{"compound": "rutile GeO₂", "system": "Mo_Ge center, charge 0, spin 1, about D2h symmetry, nucleus: Mo with 6 O at 1.97 to 1.99 Å, part of the defect and with the most spin", "method": "r²SCAN on HSE06 geometries", "remark": "transition-metal guests' couplings missed their lab check; the orbital term is left out, and may be large", "a_iso for molybdenum-95 [MHz]": 69.0, "anisotropic ⁹⁵Mo hyperfine constant b (A∥ = a + 2b) [MHz]": -12.8}